{"formula": "TaW5Mo6", "sg": "Immm, No. 71", "xc": "r²SCAN+SOC", "mean density of states in a window of roughly ±0.4 eV centred on EF [states/eV per atom]": 0.433}
{"formula": "In4P2AsSb", "sg": "P-4m2", "case": "Bi substituting for Sb, 1 in 4", "xc": "PBEsol", "theoretical E_LUMO − E_HOMO [eV]": 0.000}
{"formula": "Cu2CoSiO5", "sg": "C2/m, No. 12", "case": "In dopant on a Co site, 1 in 4", "xc": "PBEsol", "remark": "doubtful: the cells may be in different spin or electronic states, so their differences needn't come from the stated change", "near-EF spin polarization [%]": -48.84, "net spin magnetization integrated over the cell [μB]": 11.99}
{"formula": "Pd2AuSnSb", "sg": "P3m1, No. 156", "case": "Al dopant on a Sn site, 1 in 6", "xc": "PBEsol", "substitution energy [eV]": -0.71}
{"formula": "Pd4Cu5", "sg": "I4/mmm", "case": "(110) surface, 5.7 Å film", "xc": "BEEF-vdW", "vacuum work function [eV]": 4.89}
{"formula": "BaIrO4", "sg": "C2/c, No. 15", "xc": "optPBE-vdW", "net magnetic moment μ [μB per atom]": 0.17}
{"formula": "ordered SiTe1.5S0.5", "sg": "P1, No. 1", "xc": "B3PW91", "theoretical energy band gap [eV]": 1.94}
{"formula": "TiTaNb2Co8", "sg": "P-4m2, No. 115", "case": "Pb dopant on a Nb site, 1 in 4", "xc": "PBEsol", "remark": "doubtful", "net spin magnetization integrated over the cell [μB]": 5.355}
{"formula": "Ti2Cu3Al3", "sg": "Pmmm, No. 47", "xc": "AM05", "mean density of states in a window of roughly ±0.4 eV centred on EF [states/eV per atom]": 0.732}
{"formula": "Y2TaNbSe8", "sg": "C2, No. 5", "xc": "PBEsol", "V/N [Å³/atom]": 23.8}
{"formula": "SiSTe", "sg": "P21/c, No. 14", "xc": "LDA", "ΔEf [eV atom⁻¹]": -0.34}
{"formula": "GaAl4As4Sb", "sg": "I-4m2, No. 119", "xc": "PBEsol", "V/N [Å³/atom]": 24.1}